DFT results

According to rev-vdW-DF2, H2_ad → 2 H_ad on Ru(10-15) (remark: it probably has a faster way to split) has a transition-state H–H bond length for the bond being broken of 1.23 angstrom, a rigid-slab imaginary frequency at the first-order saddle point, given as a positive number of 717 cm^-1, a net Bader charge on the adsorbate in the activated complex of -0.16 e and a zero-point energy correction to the forward activation energy of -0.06 eV.